Within r2SCAN, Al<sub>3</sub>MoSi<sub>2</sub>O<sub>10</sub> (Pm) is found to have a ρ of 3.69 g/cm^3, a ΔE vs. competing phases of 49 meV per atom and a cohesive energy E<sub>c</sub> of 6.32 eV atom⁻¹.
Within r2SCAN, Zn<sub>2</sub>MoTc<sub>2</sub>N<sub>6</sub> (Cm) is found to have a ρ of 7.46 g/cm^3, a ΔE vs. competing phases of 42 meV per atom and a cohesive energy E<sub>c</sub> of 4.76 eV atom⁻¹.
Within r2SCAN, BaFe4Sb12 (Im-3) is found to have a ρ of 7.64 g/cm^3, a ΔE vs. competing phases of 49 meV per atom, a cohesive energy E<sub>c</sub> of 3.13 eV atom⁻¹ and a DOS at the Fermi level of 0.33 per eV per atom.
Ba<sub>2</sub>Zn<sub>11</sub>Mn<sub>2</sub>As<sub>2</sub>Te<sub>6</sub>Se<sub>6</sub> (P-4m2) was studied in r2SCAN+rVV10, where its ρ equals 5.63 g/cm^3 and its ΔE vs. competing phases equals 32 meV per atom.
Within r2SCAN, Ba<sub>2</sub>Sr<sub>3</sub>O<sub>5</sub> (P-3m1) is found to have a ρ of 5.56 g/cm^3, a ΔE vs. competing phases of 13 meV per atom and a cohesive energy E<sub>c</sub> of 5.24 eV atom⁻¹.
Within r2SCAN, K<sub>4</sub>FeTe<sub>3</sub> (P-6m2) is found to have a ρ of 2.64 g/cm^3, a ΔE vs. competing phases of 122 meV per atom and a cohesive energy E<sub>c</sub> of 2.73 eV atom⁻¹.
Within r2SCAN, Ba<sub>3</sub>RuP<sub>3</sub> (Pnma) is found to have a ρ of 5.02 g/cm^3, a ΔE vs. competing phases of 214 meV per atom, a cohesive energy E<sub>c</sub> of 4.21 eV atom⁻¹ and a DOS at the Fermi level of 0.31 per eV per atom.
CuSc<sub>2</sub>O<sub>3</sub>(TeO<sub>3</sub>) (Pbca) was studied in r2SCAN+rVV10, where its ρ equals 5.09 g/cm^3, its ΔE vs. competing phases equals 88 meV per atom and its cohesive energy E<sub>c</sub> equals 5.62 eV atom⁻¹.
Within r2SCAN+rVV10, Ga2SbAs3 (R3m) is found to have a ρ of 5.59 g/cm^3, a ΔE vs. competing phases of 70 meV per atom, a cohesive energy E<sub>c</sub> of 3.23 eV atom⁻¹ and a DOS at the Fermi level of 0.16 per eV per atom.
SiSeF8 (P-42_1m) was studied in r2SCAN+rVV10, where its ρ equals 2.67 g/cm^3, its ΔE vs. competing phases equals 18 meV per atom and its cohesive energy E<sub>c</sub> equals 4.06 eV atom⁻¹.
TiFe<sub>2</sub>GaC<sub>2</sub> (P6<sub>3</sub>/mmc) was studied in PBEsol, where its ρ equals 6.89 g/cm^3, its ΔE vs. competing phases equals -6 meV per atom and its DOS at the Fermi level equals 0.68 per eV per atom.
Within r2SCAN, Mo<sub>9</sub>Si (P4/n) is found to have a ρ of 9.69 g/cm^3, a ΔE vs. competing phases of 71 meV per atom, a cohesive energy E<sub>c</sub> of 5.59 eV atom⁻¹ and a DOS at the Fermi level of 0.46 per eV per atom.
Within r2SCAN, Sc<sub>3</sub>AlCrN<sub>5</sub> (R3m) is found to have a ρ of 4.62 g/cm^3, a ΔE vs. competing phases of 87 meV per atom and a cohesive energy E<sub>c</sub> of 6.04 eV atom⁻¹.
Within r2SCAN, Cu<sub>2</sub>PdGeO<sub>5</sub> (P2/m) is found to have a ρ of 6.72 g/cm^3, a ΔE vs. competing phases of 34 meV per atom and a DOS at the Fermi level of 0.03 per eV per atom.
TaF (P4<sub>2</sub>/m) was studied in r2SCAN, where its ρ equals 10.03 g/cm^3, its ΔE vs. competing phases equals 259 meV per atom, its cohesive energy E<sub>c</sub> equals 6.25 eV atom⁻¹ and its DOS at the Fermi level equals 0.33 per eV per atom.
Fe2CoNi2Pt (P4/mmm) was studied in r2SCAN, where its ρ equals 11.11 g/cm^3, its ΔE vs. competing phases equals 135 meV per atom, its cohesive energy E<sub>c</sub> equals 4.94 eV atom⁻¹ and its DOS at the Fermi level equals 0.85 per eV per atom.